[DFT-r2SCAN] amorphous In-Ga-Zn-O (In:Ga:Zn = 2:1:3), O atom (bonded to 2 In and 1 Ga; to 1 In, 1 Ga and 1 Zn without the defect; 1.53 Å from the defect) at interstitial H (charge -1; as a hydroxyl; nearest metals Zn at 2.4 Å, Ga at 2.5 Å, In at 2.7 Å, In at 2.7 Å and In at 2.7 Å) (remark: such values missed their lab check; a learned potential made the glass; metals trap two of the electrons, and in HSE06 such forms are almost never as stable as charge +1; includes a lasting rearrangement of the glass): ¹⁷O C_Q = 3.85 MHz, quadrupolar asymmetry parameter ηQ = 0.78
[LC-ωPBE-D3(BJ)/SMD//B3LYP-D4] oxidation by aqueous ClO⁻ of the Ge–Ge bond in germanium modeled as a GeH2(GeH3)–GeH3 cluster, extra explicit H2O: 3, etchant: 1 mol/L, mechanism: one-step oxidation (remark: this method missed its lab check; the change with temperature is unreliable; ωB97M-V's barriers for Ge and SiGe are far above those from measured etch rates): log10 of the per-bond transition state theory rate in s⁻¹ at 80 °C in 1 M etchant = -12.5
[B2GP-PLYP-D3(BJ)//ωB97X-D3(BJ)] gas-phase dissociative electron attachment e⁻ + ReMe3 → ReMe2 + CH3⁻ (remark: not checked against measurements): minimum energy thermochemically required for the reaction at 0 K = 2.67 eV
[DFT-HSE06] beta-trisilicon tetranitride, C-on-N substitution adjacent to H in an interstitial position, ground-state structure at each charge state q (remark: the pair may not be bound; its two charges lie on unlike sites or axes; not checked against measurements): transition level ε(2+/0) measured from the VBM = 0.08 eV, rate of change with pressure of ET − EV for the (+2/0) level = 0 meV/GPa, pressure coefficient of the (+2/0) transition level relative to the conduction band, as depth below the CBM = 13 meV/GPa
[PBEsol at r2SCAN's lattice] Si2N2O (Cmc21), O on N's site, charge -1, C1 symmetry: length of the shortest O–Si bond at the defect center = 1.597 Å
[ωB97M(2)//PBE0-D3(BJ)] gas-phase reaction Mo(N(CH3)2)4 → Mo(CH3NCH2)(N(CH3)2)2 + HN(CH3)2 (remark: not checked against measurements): reaction enthalpy at 298 K = 170.4 kJ/mol
[r2SCAN ΔSCF on r2SCAN+rVV10 geometries] α-cristobalite SiO2(101) surface with 4.9 single silanol groups per nm², surface O atom (bonded to H and Si, and to Zr of the adsorbate; level with the adsorbate-free surface's top heavy atom) beside intact adsorbed ZrI4, coverage 0.61 × 10¹⁴ cm⁻² (remark: its lab check passed, but had no case like this): binding energy Eb of the oxygen 1s level with respect to the vacuum level of the surface without adsorbates (calibrated to one measured line) = 539.00 eV, O 1s binding energy shift relative to the substrate peak = 1.02 eV, ΔBE_initial(O 1s) vs. substrate peak = 1.23 eV, final-state contribution to the O 1s core-level shift relative to the substrate peak = -0.21 eV
[harmonic transition-state theory on r2SCAN+rVV10//rev-vdW-DF2] the reaction NbCl5* + H* → NbCl4* + HCl* on Si-terminated NbSi2(10-12) (remark: the same calculation in rev-vdW-DF2 missed its lab check on barriers; a lower path, on which other bonds change too, may exist): log10 k_fwd (s⁻¹ per site, unit coverages) at 200 °C = -10.0, log10 k_fwd (s⁻¹ per site, unit coverages) at 300 °C = -5.9, log10 k_fwd (s⁻¹ per site, unit coverages) at 400 °C = -2.9, log10 of the site-normalized backward rate constant in s⁻¹ at unit coverages, 300 °C = 1.6
[PBEsol + Boltzmann transport with a constant relaxation time] cubic Pd3TlH (No. 221), cell and coordinates from the r²SCAN meta-GGA (remark: the same calculation in r2SCAN missed its lab check on Hall coefficients for a constant mean free path; the mean Hall coefficient's sign depends on the scattering that is assumed): ordinary low-field Hall coefficient RH at 295 K (negative for electrons) = -7.66 ×10⁻¹⁰ m³/C
[rev-vdW-DF2//r2SCAN+rVV10] otherwise H-passivated Si(001)-2×1 surface, reaction GeCl4(g) → GeCl3* + Cl* (dissociative adsorption; GeCl3 goes to the Si atom and Cl to the Ge atom) at neighbouring atoms of two dimers in one row (bare Si and bare Ge), slab model with a 2.36 nm² lateral cell (remark: r2SCAN+rVV10 missed its lab check on barriers; a lower path may exist): energy barrier measured from the adsorbed state = 0.10 eV, relative energy of the transition state (zero = separated reactants) = -0.31 eV, reverse barrier = 2.51 eV, max(Ej − Ei) over all states i and later states j of the reaction path = 0.10 eV
[DFT-r2SCAN] CdTe (F-43m), F on Te's site at the coherent twin boundary on (111), a rotation twin, charge +1: fluorine Bader net charge at the nearest site to the fault plane = -0.79 e, nearest-neighbor distance of F on the site nearest the fault plane = 2.211 Å, Q_Bader(F), far from the fault = -0.79 e, nearest-neighbor distance of F far from the fault = 2.21 Å
[HSE06 ΔSCF] a-Al2O3 on a-SiO2, O atom (bonded to 1 Si at 1.73 Å and 2 Al at 1.83 to 1.85 Å; 4.2 Å from the defect's centre; 1.3 Å into the amorphous Al2O3 from the interface) at an O vacancy with added H (charge -1; 1.2 Å into the amorphous Al2O3 from the interface) in a stack (remark: atoms' shifts narrowly missed their lab check; one small model of the interface; atoms move off their sites): ΔEB(O 1s) relative to the same atom in the defect-free system = -0.97 eV
[PBEsol ΔSCF on r2SCAN+rVV10 geometries] pristine RuAl(110), surface Ru atom (bonded to 6 Al and 4 Ru, and to 2 C and Co of the adsorbate; 0.2 Å above the adsorbate-free surface's top heavy atom) beside intact adsorbed Co(CO)3(NO), coverage 1.00 × 10¹⁴ cm⁻² (remark: its lab check passed, but had no case like this; at best metastable, as a reacted form is lower): Ru 3d5/2 binding energy shift relative to the substrate peak = 0.59 eV
[r2SCAN+rVV10//rev-vdW-DF2] decomposition of chemisorbed or physisorbed AlH3Cl to surface-bound AlH3 and Cl on Al/Ir-terminated IrAl(110) (remark: this method puts whole depositions too far uphill; a bond is so stretched that an adsorbate may be little more than its pieces): reaction energy with each species adsorbed separately = 0.38 eV
[r2SCAN+rVV10] polar orthorhombic (Pca21) ZrO2 with Y on 6.25% of the cation sites and compensating vacancies on 1.56% of the O sites, (001) film at 0% biaxial strain, one quasi-random Zr30Y2O63 cell, uniform polarization reversal through the tetragonal structure: average relative displacement of anions and cations on polarization reversal = 0.528 Å, effective charge of an anion over its travel = -1.97 e
[BEEF-vdW on rev-vdW-DF2 geometries] bare m-HfO2(001) surface, ordered monolayer of the sulfonic acid C12H26O3S (R-SO3H → RSO3* + H*, R = dodecyl, H* on a surface anion), coverage 2.53 molecules nm⁻², 2 per surface cell (remark: this kind of calculation missed its lab check; such changes were mostly too negative; includes a rearrangement of the surface): work function change upon coating (vacuum level shift, no band bending) = -1.26 eV